DFT results

When intermetallic Mg3Au2In (space group #26) is calculated with r2SCAN, the shear modulus is 19 GPa and the Young's modulus is 52 GPa.

We ran phonons alone in r²SCAN, at 300 K on intermetallic LiBa2Pd (space group #194) and found that its mean free path of electrons at 300 K in r2SCAN, with any correction for spin-orbit coupling is 3.2 nm and its phonon-limited resistivity at 300 K is 79.51 μΩ cm.